Computed values

According to rev-vdW-DF2, α-elemental tin (space group Fd-3m, #227) (+4.5% shear strain between [001] and [110]) has a density of states within about 0.2 eV of the Fermi level of 0.098 states/eV per atom, an energy relative to the unstrained cell of 4.728 meV/atom and a shear stress of 1.015 GPa. According to PBEsol, Be1 Se1 Te1 Zn1 (space group Pmm2, #25) (-1% biaxial strain in the (010) plane) has a volume of 22 Å³ per atom. According to r2SCAN, Fe6 Ge1 Tl1 (space group P4/mmm, #123) has a net magnetic moment of 2.0 μB per atom. According to HSE12, As1 Ga2 Te1 (space group P63/mmc, #194) has a volume of 22 Å³ per atom. At the rMS-RPBEl level, Pt3 Se4 Te2 (space group Cm, #8) (at 6 GPa) shows a density of states within about 0.2 eV of the Fermi level of 0.314 states/eV per atom. At the r2SCAN level, Pb3ZnHg2Te6 (space group Cmmm) shows a formation energy of -0.3 eV per atom. According to HSE06+D3, HgO (space group P3221) (+1.5% biaxial strain in the (10-10) plane, other dimensions held) has a calculated smallest direct gap of 2.892 eV, an energy relative to the unstrained cell of 0.947 meV/atom and a mean in-plane stress, positive in tension of 0.874 GPa. At the PBEsol level, Cs1 I1 O6 Pt1 (space group P312, #149) shows a mean electron effective mass of 1.39 electron masses. At the PBEsol level, Ta5C3P2 (space group R-3m) (-1.5% uniaxial strain along [0001]) shows a volume of 13 Å³ per atom. According to HSE06+D3, C10H4O2S4 (space group P-1, #2) (remark: doubtful) has a mean electron effective mass of 2.73 electron masses. According to optB88-vdW, Cd2 Hg2 Se1 Te3 (space group R-3m, #166) (remark: doubtful: it includes the strain energy of another functional's geometry) has a formation energy of -0.2 eV per atom. At the r2SCAN+D3(BJ) level, titanium trisulphide (TiS3) (space group Cmcm, #63) shows a calculated smallest direct gap of 0.423 eV. In experiments on TiS3 (P21/m), the band gap is 1.3 eV. At the LDA level, CaSn2Bi2 (space group R-3m) (-3% biaxial strain in the (10-10) plane, other dimensions held) shows a density of states within about 0.2 eV of the Fermi level of 0.090 states/eV per atom, an energy relative to the unstrained cell of 18.28 meV/atom and a mean in-plane stress, positive in tension of -3.478 GPa. At the rVV10 level, Al1 C2 Sn1 Ti4 (space group P-6m2, #187) shows a formation energy of -0.7 eV per atom. According to HISS, Ni3Ir2PtCu9 (space group Cm) has a net magnetic moment of 0.3 μB per atom. At the PBEsol+DMFT level, Fe1 Ir8 (space group I4/mmm, #139) (+3% biaxial strain in the (001) plane) shows a largest lasting moment of a d shell in the paramagnet of 1.375 μB, a largest instantaneous moment of a d shell of 2.268 μB and a mass enhancement of the quasiparticles of 1.480. According to r2SCAN+rVV10, KNiSbBr2Cl4 (space group C2) has a volume of 29 Å³ per atom. According to HSE06, FrAg2CuTe2 (space group C2/m) (on the lattice of FrAg2CuSe2) has a calculated band gap of 2.5 eV. According to PBEsol, cesium lead trifluoride (CsPbF3) (space group R3c, #161) has a mean electron effective mass of 0.82 electron masses. At the LDA level, C10H2F4O2S (space group P-1, #2) (at 4 GPa) shows a calculated smallest direct gap of 2.816 eV. At the r2SCAN level, As1 Ga6 N3 P2 (space group Pmm2, #25) shows a formation energy of -0.3 eV per atom. According to MACE-MPA-0 (machine-learned potential), Ce2 Ge1 Pd1 (space group P21/m, #11) has a lowest optical phonon at the zone centre (negative if imaginary) of 49.09 cm⁻¹. At the BEEF-vdW level, MnPtSi2 (space group P21) (no spin) shows a density of states within about 0.2 eV of the Fermi level of 0.855 states/eV per atom. At the r2SCAN level, Cu3 Mo1 Ti3 (space group R3m, #160) (at 1.5 GPa) shows a lattice constant a of 2.769 Å, a lattice constant c of 46.01 Å, a density of 7.015 g/cm³, a mean distance to the nearest neighbour of 2.627 Å, a shortest distance from Cu to its first shell of neighbours of 2.498 Å and a longest distance from Cu to its first shell of neighbours of 2.769 Å. According to mBEEF, Pb4 S1 Se2 Te1 (space group P2/m, #10) has a calculated band gap of 0.6 eV. At the PBEsol level, Pt5 Sc1 (space group P6/mmm, #191) shows a formation energy of -0.5 eV per atom. According to HSE06+BSE, C6H5FN2 (space group P-1, #2) (at 3 GPa) has a binding energy of the lowest direct exciton of 1.678 eV, an energy of the lowest bright exciton of 3.200 eV and a refractive index at 589 nm with excitons of 1.960. According to PBEsol, AgLi2LaBi2 (space group P-3m1) (on the lattice of NaLi2LaBi2) has a mean distance to the nearest neighbour of 2.987 Å and a mean distance from the Ag site to its 14 nearest neighbours of 3.247 Å. At the r2SCAN level, Ti3GeO (space group Cmcm) shows a density of 5.767 g/cm³, a mean distance to the nearest neighbour of 2.210 Å, a lattice constant a of 3.232 Å, a lattice constant b of 10.34 Å, a lattice constant c of 8.003 Å and a mean distance from the Ti site to its 2 nearest neighbours of 2.137 Å. According to r2SCAN, Ge2 Pd2 Se1 Te1 (space group P21, #4) has a mean distance from the Pd site to its 6 nearest neighbours of 2.588 Å. At the HSE06 level, Bi2 Sn1 Zn1 (space group Pmmn, #59) (-1% uniaxial strain along [001]) shows a density of states within about 0.2 eV of the Fermi level of 0.377 states/eV per atom. According to SevenNet-l3i5 (machine-learned potential), Hf5 Mo1 Ru4 (space group P4/mmm, #123) (remark: without LO-TO splitting) has a highest zone-center phonon frequency of 199 cm⁻¹.